Magnéli phase V6O11 by r²SCAN+U -> bulk modulus divided by modulus of rigidity 2.04, vl 8.40 km s⁻¹, transverse speed of sound 4.57 km s⁻¹, average sound speed v_avg 5.10 km s⁻¹, Debye temperature 702 K, amorphous limit of the lattice thermal conductivity 2.1 W m⁻¹ K⁻¹
ScNb2Ga2 (space group P4/mbm) by DFT-r2SCAN (remark: metallic, and in good metals electrons carry most of the heat) -> bulk modulus divided by modulus of rigidity 1.54, vl 6.11 km s⁻¹, transverse speed of sound 3.61 km s⁻¹, average sound speed v_avg 3.99 km s⁻¹, Debye temperature 457 K, amorphous limit of the lattice thermal conductivity 1.1 W m⁻¹ K⁻¹